DFT results

ScIrS3 (Pnma, orthorhombic) by HSE06 hybrid DFT => calculated minimum direct band gap 1.70 eV, calculated fundamental gap including spin–orbit effects 1.67 eV
lithium niobite (LiNbO2), temperature: 300 by r2SCAN meta-GGA => largest principal value of the r2SCAN BTE lattice thermal conductivity tensor at 300 K 27.53 W m⁻¹ K⁻¹, Tr(κL)/3 of the isotopically pure material at 300 K (BTE, r2SCAN functional) 20.39 W m⁻¹ K⁻¹, relative weight of four-phonon processes in the scattering of heat-conducting phonons at 300 K (r2SCAN Boltzmann transport) 16.4 %, Λ50 at 300 K (phonon BTE, r2SCAN) 21.9 nm, κph,a (300 K, r2SCAN BTE) 27.53 W m⁻¹ K⁻¹, lattice contribution to the thermal conductivity along b at 300 K (Boltzmann transport, r2SCAN meta-GGA) 27.53 W m⁻¹ K⁻¹